DFT results

With PET-MAD-S 1.6 (machine-learned potential), we obtain for AuSbS2 (space group P-1) an isotropic shear modulus μ (Hill approximation) of 12.60 GPa, a modulus of elasticity (Hill average) of 31.52 GPa, a Voigt-Reuss-Hill Poisson ratio ν_VRH of 0.251, a polycrystalline P-wave velocity of 2.550 km/s, a transverse wave speed cT in a polycrystalline solid of 1.470 km/s and a θD^el of 161.5 K. With rev-vdW-DF2, we obtain for a two-dimensional structure of platinum disulphide (PtS2) (space group Pbca) (3-layer stack) an energy of cleavage of 0.39 J m-2. With DFT-PBEsol, we obtain for a (11-20)-oriented ZnCaAsH surface (space group R-3m) (film 4.1 angstroms in thickness) an E_surf of 0.66 J m-2. Calculations on a (0001) film of Li2NiO2 (about 10 Å thick, with Cu for the outermost Li) with AM05 yield a net magnetization of 0.38 μB per atom. Calculations on a neutral platinum-site vacancy in AlPtMg (space group Pnma) (periodic cell with 24 atoms) with vdW-DF-cx yield a density of states N(E) averaged over approximately EF ± 0.4 eV of 0.346 states/eV per atom. Calculations on a (001)-oriented Ga6Ti5Hf surface (space group Immm) (film 6.0 angstroms in thickness) with DFT-HSE06 yield a vacuum work function of 4.17 eV. Calculations on AlIr2HfSr (space group I-4m2) with DFT-r2SCAN yield a density of states N(E) averaged over approximately EF ± 0.4 eV of 0.489 states/eV per atom. Calculations on GeSnC3 (space group Imm2) with PET-MAD-S 1.6 (machine-learned potential) yield a ΔHf of 1.10 eV atom⁻¹. With HISS, we obtain for a (110)-oriented SrHN surface (space group I4mm) (film 13.2 angstroms in thickness) an electron affinity (EA) of 0.90 eV. Calculations on a neutral vanadium-on-tellurium antisite defect in a sheet of VHf2S4Te2 (periodic cell with 27 atoms) with r2SCAN+D3(BJ) (remark: doubtful) yield a vacuum work function of 5.11 eV. With TPSS, we obtain for SiO2 (space group Im-3m) a calculated largest energy gap near the Fermi level of 5.840 eV and a calculated HOMO-LUMO gap of 5.840 eV. Experimentally, SiO2 (amorphous) has a band gap of 8.9 eV (approximate). With DFT-r2SCAN, we obtain for a magnesium-on-copper substitution (site 2 of 2) in famatinite Cu3SbS4 (space group I-42m) (1 of 12 replaced) a density of states N(E) averaged over approximately EF ± 0.4 eV of 0.278 states/eV per atom. Calculations on Ag2CdP2S6 (space group C2/c) with rVV10 (remark: without LO-TO splitting) yield a highest Γ-point phonon frequency of 512 cm^-1. With PET-OMat-S (machine-learned potential), we obtain for YLiS2 (space group R-3m) a mean atomic volume of 20.4 Å3/atom. Calculations on Ir6Zr2B (space group Fm-3m) with LAK (remark: doubtful: it includes the strain energy of another functional's geometry) yield a ΔHf of -0.91 eV atom⁻¹. With r2SCAN+D3(BJ), we obtain for a two-dimensional structure of GaRhSe3 a valence band maximum below the vacuum level of 5.78 eV.